Calculated properties

a mean-field microkinetic model on optB88-vdW//rev-vdW-DF2 (worse than guessing on published processes) run on thermal Ir ALD process (precursor: 1-ethylcyclopentadienyl-1,3-cyclohexadieneiridium(I), reactant: O2, substrate: Ir(100)), doses: 10 Pa for 2 s then 100 Pa for 10 s, with 5 s purges, chd: 1,3-cyclohexadiene (remark: this model missed its lab check; the model has no sink for the precursor's carbon, so any that stays limits growth; etching; that may be false, as this functional puts deposition too far uphill; the outcome rests on a by-product's vapour pressure, which is very unsure; etching may be this functional's error) finished: net Ir growth per cycle (400 °C) = -0.26 atoms/nm²